Computed values

[r2SCAN-D4//PBE0-D3(BJ)] the gas-phase reaction Hf(NMe2)4(py) → Hf(NMe2)4 + pyridine, py: pyridine (remark: not checked against measurements): bond-breaking enthalpy at 298 K = 57.8 kJ mol⁻¹